DFT results

| Crystal | Space group | System | Method | Remark | Result |
|---|---|---|---|---|---|
| FeNi9Pd2 | P4/mmm | - | DFT (LDA) | - | DOS within ~0.4 eV of EF 1.286 states/eV per atom; electron spin polarization in an energy window around EF -59.42 %; highest spin moment of any atom 2.787 μ_B |
| Mg4Ag2Au4InGa | P2/m | - | DFT-PBEsol | - | DOS within ~0.4 eV of EF 0.253 states/eV per atom |
| WTiCrC3 | P3m1 | - | optB86b-vdW | - | DOS within ~0.4 eV of EF 0.555 states/eV per atom; electron spin polarization in an energy window around EF 10.32 %; highest spin moment of any atom 0.337 μ_B |
| half-Heusler ErPtSb | - | - | rMS-RPBEl | - | DOS within ~0.4 eV of EF 1.494 states/eV per atom; electron spin polarization in an energy window around EF -90.32 %; highest spin moment of any atom 2.761 μ_B |
| NbW3SSe7 | P3m1 | at 4.5 GPa | optB88-vdW | - | DOS within ~0.4 eV of EF 0.223 states/eV per atom |
| Ti6C3N2 | C2/m | -2% biaxial strain in the (010) plane | DFT-HSE06 | - | DOS within ~0.4 eV of EF 0.265 states/eV per atom |
| Mg2Au10AlGa | P-4m2 | - | DFT-r2SCAN | - | DOS within ~0.4 eV of EF 0.289 states/eV per atom |
| Cr2O | Pbcn | on the lattice of Cr2N | DFT-PBEsol | - | DOS within ~0.4 eV of EF 1.105 states/eV per atom; G_VRH 84.47 GPa; Young's modulus (Voigt–Reuss–Hill average) 232.0 GPa; ν_VRH 0.373; polycrystalline P-wave velocity 7.651 km/s; aggregate shear-wave velocity VS 3.439 km/s |
| Cu2SnBi | P3m1 | - | DFT-r2SCAN | - | DOS within ~0.4 eV of EF 0.360 states/eV per atom |
| NpC6 | P4/mmm | - | DFT (LDA) | not the ground state | DOS within ~0.4 eV of EF 0.917 states/eV per atom; highest spin moment of any atom 3.297 μ_B |
| Ti3TaAl2N2 | P-3m1 | -0.5% uniaxial strain along [11-20] | DFT-r2SCAN | - | DOS within ~0.4 eV of EF 0.366 states/eV per atom; energy relative to the unstrained structure 0.346 meV atom⁻¹; uniaxial stress (+ tensile, − compressive) -1.548 GPa |
| Cu3AsTe4 | Pmn21 | - | DFT-HSE06 | - | DOS within ~0.4 eV of EF 0.219 states/eV per atom |